Simulation summary

When Sr2BiCuO6 (C2/m) is calculated with r2SCAN, the second-order elastic constant C11 is 133 GPa, the second-order elastic constant C12 is 63.6 GPa, the second-order elastic constant C13 is 55.1 GPa, the second-order elastic constant C22 is 207 GPa, the second-order elastic constant C23 is 97.5 GPa and the second-order elastic constant C33 is 247 GPa.

We ran r2SCAN+U on double perovskite CoO6Sr2U and found that its second-order elastic constant C44 is 62.9 GPa, its second-order elastic constant C55 is 51.8 GPa, its second-order elastic constant C66 is 42.8 GPa, its second-order elastic constant C15 is -0.3 GPa, its second-order elastic constant C25 is 0.9 GPa and its second-order elastic constant C35 is -0.1 GPa.

When tetragonal GeLa2Rh4Si3 (P-4m2) is calculated with r2SCAN, the second-order elastic constant C11 is 223 GPa, the second-order elastic constant C12 is 110 GPa, the second-order elastic constant C13 is 117 GPa, the second-order elastic constant C33 is 212 GPa, the second-order elastic constant C44 is 67.8 GPa and the second-order elastic constant C66 is 53.3 GPa.

When orthorhombic CrPd2Si3 (Pmc21) is calculated with r2SCAN, the second-order elastic constant C11 is 227 GPa, the second-order elastic constant C12 is 145 GPa, the second-order elastic constant C13 is 137 GPa, the second-order elastic constant C22 is 311 GPa, the second-order elastic constant C23 is 86.2 GPa and the second-order elastic constant C33 is 327 GPa.

We ran r2SCAN on Fe3NiP2 (Pmc21) and found that its second-order elastic constant C44 is 97.7 GPa, its second-order elastic constant C55 is 114 GPa and its second-order elastic constant C66 is 91.4 GPa.

When Y4AsS3 (I4/mmm) is calculated with r2SCAN, the second-order elastic constant C11 is 227 GPa, the second-order elastic constant C12 is 27.6 GPa, the second-order elastic constant C13 is 27.5 GPa, the second-order elastic constant C33 is 226 GPa, the second-order elastic constant C44 is 35.4 GPa and the second-order elastic constant C66 is 35.7 GPa.

When orthorhombic P10Zn7 (Fdd2) is calculated with r2SCAN, the second-order elastic constant C44 is 63.3 GPa, the second-order elastic constant C55 is 57.8 GPa and the second-order elastic constant C66 is 45.1 GPa.

We ran r2SCAN on MgCu4Sn-type LaMgNi4 and found that its second-order elastic constant C11 is 168 GPa, its second-order elastic constant C12 is 92.7 GPa and its second-order elastic constant C44 is 56.4 GPa.

When monoclinic BiFe2Pd8 (C2/m) is calculated with r2SCAN, the second-order elastic constant C44 is 58.7 GPa, the second-order elastic constant C55 is 28.7 GPa, the second-order elastic constant C66 is 60.2 GPa, the second-order elastic constant C15 is -14.1 GPa, the second-order elastic constant C25 is 5.8 GPa and the second-order elastic constant C35 is 9.0 GPa.

When tetragonal La4PdZn3 (P4/mmm) is calculated with r2SCAN, the second-order elastic constant C11 is 80.5 GPa, the second-order elastic constant C12 is 42.4 GPa, the second-order elastic constant C13 is 42.2 GPa, the second-order elastic constant C33 is 75.1 GPa, the second-order elastic constant C44 is 17.5 GPa and the second-order elastic constant C66 is 31.1 GPa.

We ran r2SCAN on orthorhombic Ga2InPt (Cmcm) and found that its second-order elastic constant C11 is 132 GPa, its second-order elastic constant C12 is 97.2 GPa, its second-order elastic constant C13 is 86.4 GPa, its second-order elastic constant C22 is 232 GPa, its second-order elastic constant C23 is 55.6 GPa and its second-order elastic constant C33 is 158 GPa.

When monoclinic ClO3RbU (P21/m) is calculated with r2SCAN, the second-order elastic constant C46 is 2.4 GPa.